Simulation summary

- NbZr5 (space group No. 12): r2SCAN average distance from the Nb site to its 8 nearest neighbors 2.929 Å